We ran r2SCAN+U with the gap of HSE06, with independent particles on hexagonal Ba3Fe2TeO9 in P6_3mc, #186 and found that its film's extinction coefficient k at 248 nm is 0.76 and its film's refractive index n at 248 nm is 2.46. We ran r2SCAN, with independent particles on trigonal Fe3Co4Ge2 in P-3m1, #164 and found that its film's extinction coefficient k at 248 nm is 1.85 and its film's refractive index n at 248 nm is 1.99. We ran r2SCAN+rVV10 with the gap of HSE06, with independent particles on Ag25Bi3O18 in P-3 and found that its film's extinction coefficient k at 248 nm is 1.71 and its film's refractive index n at 248 nm is 2.42. When trigonal Sr3Cu4As4 in P-3m1, #164 is calculated with r2SCAN, with independent particles, the film's extinction coefficient k at 248 nm is 1.76 and the film's refractive index n at 248 nm is 2.02. When monoclinic Fe7Si4O16 in P2_1/c, #14 is calculated with r2SCAN+U with the gap of HSE06, with independent particles, the film's extinction coefficient k at 248 nm is 0.32 and the film's refractive index n at 248 nm is 2.00. When monoclinic CuMg2IrO6 in P2_1/c, #14 is calculated with r2SCAN, with independent particles, the film's extinction coefficient k at 248 nm is 0.60 and the film's refractive index n at 248 nm is 2.03. We ran r2SCAN+U with the gap of HSE06, with independent particles on monoclinic NdVO3 in P2_1/m, #11 and found that its film's extinction coefficient k at 248 nm is 0.16 and its film's refractive index n at 248 nm is 2.53. We ran r2SCAN+D4, with independent particles on rhombohedral Sb4S3 in R-3m, #166 and found that its film's extinction coefficient k at 248 nm is 2.76 and its film's refractive index n at 248 nm is 1.32. When rhombohedral In3Te2 in R-3m, #166 is calculated with r2SCAN+rVV10, with independent particles, the film's extinction coefficient k at 248 nm is 2.14 and the film's refractive index n at 248 nm is 1.11. We ran r2SCAN+rVV10, with independent particles on orthorhombic K2Cu2Te5 in Cmcm, #63 and found that its film's extinction coefficient k at 248 nm is 1.75 and its film's refractive index n at 248 nm is 2.36. When rhombohedral Zr6CN3 in R3, #146 is calculated with r2SCAN, with independent particles, the film's extinction coefficient k at 248 nm is 1.79 and the film's refractive index n at 248 nm is 2.51. When orthorhombic Hg5O4Br2 in Ibam, #72 is calculated with r2SCAN with the gap of HSE06, with independent particles, the film's extinction coefficient k at 248 nm is 0.76 and the film's refractive index n at 248 nm is 2.43. We ran r2SCAN, with independent particles on hexagonal SrCuBi in P6_3/mmc, #194 and found that its film's extinction coefficient k at 248 nm is 1.70 and its film's refractive index n at 248 nm is 1.94. We ran r2SCAN with the gap of HSE06, with independent particles on tetragonal Ba3Fe2O6 in I4/mmm, #139 and found that its film's extinction coefficient k at 248 nm is 1.18 and its film's refractive index n at 248 nm is 1.94. We ran r2SCAN, with independent particles on trigonal Fe7Co2 in P-3m1, #164 and found that its film's extinction coefficient k at 248 nm is 2.67 and its film's refractive index n at 248 nm is 1.16. When Sn3Te2Se in P-3m1 is calculated with r2SCAN+rVV10, with independent particles, the film's extinction coefficient k at 248 nm is 1.99 and the film's refractive index n at 248 nm is 0.67.